Calculated properties

With HSEsol, we obtain for WNb (space group P21/m) a cell volume per atom of 16.3 A^3/atom.
With r2SCAN+D3(BJ), we obtain for Hg2BrI (space group P4_2cm) (remark: without LO-TO splitting) a highest phonon wavenumber at q = 0 (without LO–TO splitting) of 142 cm^-1.
With HSE12, we obtain for GaAl5Sb6 (space group C222) a calculated minimum direct energy gap of 1.795 eV.
With r²SCAN, we obtain for AlB2 (space group P6/mmm) a wavenumber of the lowest-lying optical phonon at the Brillouin zone centre (negative if imaginary) of 301.1 cm^-1.
Calculations on Al5P3AsSb (space group R3m) with r²SCAN (remark: doubtful) yield an average lattice thermal conductivity at 300 K of 32.55 W/m·K, a c-axis κ_lat at 300 K of 13.13 W/m·K and a mean κ_lat of the monoisotopic crystal at T = 300 K of 32.77 W/m·K.
With GGA-PBEsol, we obtain for RbCu4S3 (space group P4/mmm) a C33 of 67.91 GPa, a C44 of 24.44 GPa, a ν (Hill average) of 0.306, an aggregate compressional wave velocity VP of 3.990 km/s, a transverse elastic wave velocity in the polycrystal of 2.109 km/s and a Debye characteristic temperature from elastic data of 271.3 K.
Calculations on KNaCa2F2Br4 (space group Amm2) with r²SCAN yield a heat of formation of -2.73 eV atom⁻¹.
With r²SCAN, we obtain for Ga3B4P7 (space group R3m) a wavenumber of the lowest-lying optical phonon at the Brillouin zone centre (negative if imaginary) of 63.39 cm^-1, an average lattice thermal conductivity at 300 K of 46.30 W/m·K, an in-plane (⊥ c) lattice thermal conductivity at 300 K of 54.96 W/m·K and a mean κ_lat of the monoisotopic crystal at T = 300 K of 49.22 W/m·K.